DFT results

Ru$_{16}$SiGe (C2/m, no. 12); PBEsol (remark: doubtful: it relaxed to a cell whose proportions differ from the given one's by over 8%); density of states within about 0.4 eV of the Fermi level: 0.924 states/eV per atom; energy of mixing from Ru8Ge and Ru8Si in the I4/mmm structure: 0.484 meV/atom
Cu5AsSe6 (C2/m), neutral Se vacancy (site 2 of 2), 36-atom cell; HSE06; density of states within about 0.4 eV of the Fermi level: 0.358 states/eV per atom
GaZn$_{2}$Ir$_{4}$Mg (P4/mmm, no. 123), $\mathrm{Ge_{Ga}}$ center, site fraction 1/4; r2SCAN; density of states within about 0.4 eV of the Fermi level: 0.437 states/eV per atom
Pd$_{3}$PtP (C2/m, no. 12), $\mathrm{Ag_{Pt}}$ center, site fraction 1/6; SG4; density of states within about 0.4 eV of the Fermi level: 0.460 states/eV per atom
Zr7C3N4 (C2/m); HSE06; density of states within about 0.4 eV of the Fermi level: 0.213 states/eV per atom
Sn$_{2}$Ge$_{3}$ (C2/m, no. 12); SOGGA11; density of states within about 0.4 eV of the Fermi level: 0.159 states/eV per atom
Ga$_{6}$Ni$_{4}$Ba (P$\bar{6}$m2, no. 187); TM; density of states within about 0.4 eV of the Fermi level: 0.428 states/eV per atom
Ti$_{4}$C$_{3}$O (Cmmm, no. 65), $\mathrm{B_{C}}$ center (site 2 of 2), site fraction 1/12; OFR2; density of states within about 0.4 eV of the Fermi level: 0.319 states/eV per atom
Mo$_{3}$W$_{3}$TaN$_{7}$ (Cm, no. 8), $\mathrm{V_{W}}$ (q = 0) center (site 2 of 3), 42-atom simulation cell; r²SCAN+D3(BJ)-ATM; density of states within about 0.4 eV of the Fermi level: 0.412 states/eV per atom
Sc4RhPd2In (R-3m), neutral Pd-on-In antisite, 32-atom cell; HSE12s; density of states within about 0.4 eV of the Fermi level: 0.468 states/eV per atom
GaPdY$_{2}$ (P2$_{1}$/m, no. 11); PBEsol; density of states within about 0.4 eV of the Fermi level: 0.673 states/eV per atom
D022 NbPd3 (I4/mmm), Si substituting for Pd (site 1 of 2), 16.7% Si; LDA (VWN); density of states within about 0.4 eV of the Fermi level: 0.644 states/eV per atom
Pd$_{5}$S$_{2}$ (P$\bar{1}$, no. 2), $\mathrm{V_{Pd}}$ (q = 0) center (3-fold site), 28-atom simulation cell; r2SCAN; density of states within about 0.4 eV of the Fermi level: 0.572 states/eV per atom
ZnAg$_{4}$Mg$_{2}$Ba (R$\bar{3}$m, no. 166), $\mathrm{Mg_{Ba}}$ (q = 0) center, 32-atom simulation cell; r²SCAN+SOC; density of states within about 0.4 eV of the Fermi level: 0.380 states/eV per atom
FeIr6Ga5 (C2/m), Si substituting for Ga (site 3 of 3), 1 in 10; r2SCAN; density of states within about 0.4 eV of the Fermi level: 0.522 states/eV per atom; spin polarisation near the Fermi level: -20.18 %; net spin moment of the cell: 8.412 μB; largest spin moment on one atom: 3.338 μB
Sn$_{2}$Cd$_{2}$MgSe$_{5}$ (Cm, no. 8), $\mathrm{V_{Se}}$ (q = 0) center (next to 3 Cd and 3 Mg), 30-atom simulation cell; PBEsol (remark: doubtful: it relaxed to a cell whose proportions differ from the given one's by over 8%); density of states within about 0.4 eV of the Fermi level: 0.083 states/eV per atom
RhIr$_{2}$W (Amm2, no. 38), $\mathrm{Ag_{Ir}}$ center (site 2 of 3), site fraction 1/16; r2SCAN; density of states within about 0.4 eV of the Fermi level: 0.596 states/eV per atom
β-AlNi; PBEsol; density of states within about 0.4 eV of the Fermi level: 0.448 states/eV per atom
TiIr2 (Fd-3m); r²SCAN-L; density of states within about 0.4 eV of the Fermi level: 1.261 states/eV per atom
Zn$_{3}$Zr$_{2}$ (P4/mbm, no. 127), $\mathrm{V_{Zn}}$ (q = 0) center (4-fold site), 30-atom simulation cell; PBEsol; density of states within about 0.4 eV of the Fermi level: 0.570 states/eV per atom
ScZn2Ge (P4/mmm), neutral Zn-on-Sc antisite, 32-atom cell; PBEsol; density of states within about 0.4 eV of the Fermi level: 0.332 states/eV per atom
Hg$_{5}$InCa$_{10}$ (Cmme, no. 67), long dopant–dopant distance; MS0; density of states within about 0.4 eV of the Fermi level: 0.823 states/eV per atom
D022 Pd$_{3}$V (I4/mmm, no. 139), $\mathrm{Ag_{Pd}}$ center (site 1 of 2), site fraction 1/24; r2SCAN; density of states within about 0.4 eV of the Fermi level: 0.808 states/eV per atom; spin polarisation near the Fermi level: 40.54 %; largest spin moment on one atom: 1.341 μB
GaAgSc$_{2}$ (P4/mmm, no. 123), $\mathrm{Sn_{Ga}}$ center, site fraction 1/8; r²SCAN+D3(BJ)-ATM; density of states within about 0.4 eV of the Fermi level: 0.668 states/eV per atom
YScRhPt (P4mm), neutral Y-on-Sc antisite, 32-atom cell; PBEsol; density of states within about 0.4 eV of the Fermi level: 0.557 states/eV per atom
Al$_{3}$NbTi$_{2}$ (P$\bar{3}$m1, no. 164); PBEsol; density of states within about 0.4 eV of the Fermi level: 0.681 states/eV per atom
ZnAg$_{3}$Sr$_{2}$ (Fmmm, no. 69); vdW-DF-cx; density of states within about 0.4 eV of the Fermi level: 0.501 states/eV per atom
AlLaCa$_{2}$N (P4/mmm, no. 123), $\mathrm{La_{Al}}$ (q = 0) center, 30-atom simulation cell; LDA; density of states within about 0.4 eV of the Fermi level: 0.671 states/eV per atom
Rh$_{7}$CuNb$_{8}$ (C2/m, no. 12), long dopant–dopant distance; mBEEF; density of states within about 0.4 eV of the Fermi level: 0.815 states/eV per atom
TiTaC2 (I41/amd), N substituting for C, 1 in 16; PBEsol; density of states within about 0.4 eV of the Fermi level: 0.279 states/eV per atom
CaMg2Cu4 (I4/mcm); r2SCAN; density of states within about 0.4 eV of the Fermi level: 0.397 states/eV per atom
Mg2NiAu4 (I4/mmm), neutral Ni-on-Au antisite, 28-atom cell; PBEsol; density of states within about 0.4 eV of the Fermi level: 0.341 states/eV per atom